[r²SCAN+rVV10] FrSbS2 [C2/c]: nearest-neighbour Sb–S distance = 2.43 Å, nearest-neighbour Fr–S distance = 3.58 Å
[r²SCAN] Ba2Pd4AlSn [P-3m1]: nearest-neighbour Pd–Al distance = 2.65 Å, nearest-neighbour Pd–Sn distance = 2.67 Å, nearest-neighbour Ba–Pd distance = 3.23 Å